Calculated properties

| Compound | Case | Theory | Transition-state interatomic distance of the B–H bond broken in the reaction [Å] | Lower bound on the magnitude of the imaginary frequency at the transition state [cm-1] |
|---|---|---|---|---|
| pristine Mo(110) surface | reaction BH3 → BH2* + H* (dissociative adsorption), periodic surface cell, 1.12 nm² | r2SCAN+rVV10 | 1.79 | 662 |